First-principles data

The (102) surface of ZnBeO2 in I-42d (ending in O over Zn2Be2O2, from the bulk band edges) was studied in r²SCAN, where its EA equals 3.33 eV. A (001) slab of monoclinic SrFePO<sub>4</sub>F<sub>2</sub> in P2<sub>1</sub>/c (terminated by O over O (out of SrPO), F, SrP (out of SrPO) and O<sub>2</sub>F, from the bulk band edges) was studied in r2SCAN+U, where its EA equals 5.08 eV. Within r2SCAN+U, a (310) slab of tetragonal MoGaO<sub>4</sub> in I4<sub>1</sub>md (terminated by 2 O over 2 O, GaMo and 2 O, from the bulk band edges) is found to have an EA of 4.84 eV. Within r²SCAN, a (100) slab of malayaite (SnCaSiO<sub>5</sub>) (terminated by O over O and CaSnSiO, from the bulk band edges) is found to have an EA of 2.92 eV. A (100) slab of monoclinic C<sub>9</sub>H<sub>7</sub>AgBF<sub>4</sub>N<sub>7</sub> in P2<sub>1</sub>/m (terminated by 2 H over 2 H, 2 C (out of C<sub>4</sub>N<sub>2</sub>), 2 C, 2 C, 3 N, 2 H, C<sub>2</sub>N<sub>2</sub> (out of C<sub>4</sub>N<sub>2</sub>), F and F, from the bulk band edges) was studied in HSE, where its EA equals 2.31 eV. Within r²SCAN, a (001) slab of monoclinic Ag<sub>2</sub>B<sub>2</sub>SeS<sub>3</sub> in C2 (terminated by Ag over Se, from the bulk band edges) is found to have an EA of 2.84 eV. A (010) slab of orthorhombic germanium(IV) selenide (GeSe<sub>2</sub>) in Fdd2 (terminated by Se over Se and Ge, from the bulk band edges) was studied in r2SCAN+rVV10, where its EA equals 4.18 eV. Within HSE, a (001) slab of monoclinic GdSr<sub>2</sub>SbO<sub>6</sub> in P2<sub>1</sub>/c (terminated by O over 2 Sr, from the bulk band edges) is found to have an EA of -0.31 eV.